Within ωB97M-V//r2SCAN+rVV10, the reaction OH* + aniline → NHPh* + H2O (surface group's replacement) on OH-terminated α-cristobalite SiO2(101), 4.9 single SiOH/nm² (lateral cell area of 1.63 nm²) (remark: not checked against measurements) is found to have an activation barrier (from the adsorbed state) of 1.76 eV, a transition-state energy (relative to the separated reactants) of 0.95 eV, a reverse barrier (from the adsorbed products) of 1.00 eV and an overall barrier (largest rise from any state to a later one, desorption included) of 1.83 eV.
Within HSE06-D3(BJ)//r2SCAN+rVV10, the reaction GeH4(g) + Cl* → H* + GeH3Cl(g) (exchange with a surface group; the two bonds swap partners) at a surface Si atom that is rebonded to a step on chlorine-terminated Si(001)-2×1 surface with SB steps in the rebonded configuration (lateral cell area of 4.73 nm²) (remark: not checked against measurements) is found to have an activation barrier (from the adsorbed state) of 1.64 eV, a transition-state energy (relative to the separated reactants) of 1.31 eV, a reverse barrier (from the adsorbed products) of 1.30 eV and an overall barrier (largest rise from any state to a later one, desorption included) of 1.64 eV.